Calculated properties

- lanthanum aluminate (LaAlO$_3$) (Imma), +2.4% (001) biaxial strain: r2SCAN meta-GGA effective mass of electrons 0.65 mₑ
- AlB4N5 (R3m), +2% biaxial strain in the (10-10) plane: GFN1-xTB (tight binding) effective mass of electrons 2.74 mₑ
- CdYCsN$_2$ (P$\bar{4}$m2): AM05 effective mass of electrons 0.24 mₑ
- AlGa$_3$P$_4$ (Pmm2): DFT (PBEsol) (remark: doubtful) effective mass of electrons 0.31 mₑ